{"compound": "orthorhombic AuCa₂", "space_group": "Cmce, no. 64", "method": "PET-OMat-S (machine-learned potential)", "volume [Å³/atom]": 35}
{"compound": "tetragonal Pb₃RhLa", "space_group": "I4mm, no. 107", "method": "LDA", "volume [Å³/atom]": 26}
{"compound": "monoclinic PtSn₂S₄Se₂", "space_group": "C2/m, no. 12", "method": "r2SCAN+D3(BJ)", "volume [Å³/atom]": 23}
{"compound": "ScInAl2N4", "space_group": "P-4m2", "system": "+0.8% biaxial strain in the (001) plane", "method": "PET-OMat-S (machine-learned potential)", "volume [Å³/atom]": 13}